* fluorinated (-111) facet of m-HfO2 carrying 18.3 F per square nanometre, reaction Hf* + 4 F* + 4 iPrOH(g) → Hf vacancy + Hf(OiPr)4(g) + 4 HF(g) at a top Hf atom (originally bonded to 6 F; already out on the surface, 6.3 Å from its lattice site), restructured surface, 1.31 nm² supercell: r2SCAN+rVV10 (remark: this method missed its lab check on which materials etch; the surface has many rebuilt forms, and lower ones may exist; the surface is metastable, as it has a lower form) energy of the overall reaction per atom removed 4.37 eV
* GaF3(01-12) at its fivefold site, reaction Ga* + 3 F* + 2 CH3CN(g) → Ga vacancy + GaF3(CH3CN)2(g) at a top Ga atom (originally bonded to 5 F), 2.01 nm² cell: ωB97M-V//r2SCAN+rVV10 (remark: not checked against measurements) energy of the overall reaction per atom removed 2.94 eV